DFT results

At the r2SCAN level, the (211) surface of Li2MgSiTe4 (I-4) shows a surface energy of 0.40 J m-2.

According to r2SCAN+rVV10, the (11-21) surface of Sc2BeSi3 (P6/mmm) has a surface energy of 1.43 J m-2.

According to r2SCAN+U, the (100) surface of Ta2VO6 (P42/mnm) has a surface energy of 1.38 J m-2.

According to r2SCAN, the (0001) facet of trigonal Li2GaC3 (P-3m1) has a surface energy of 0.14 J m-2.

According to r2SCAN, the (101) facet of orthorhombic Ni2CrMoO8 (Amm2) has a surface energy of 0.59 J m-2.

At the r2SCAN+rVV10 level, the (0001) facet of rhombohedral Be2(NH3)B4N4F4 (R3) (remark: may be polar) shows a surface energy of 0.18 J m-2.

According to r2SCAN+rVV10, the (100) facet of cubic ReTeSe (F-43m) has a surface energy of 0.76 J m-2.

At the r2SCAN+rVV10 level, the (001) surface of Hg4SiSe6 (C222) shows a surface energy of 0.26 J m-2.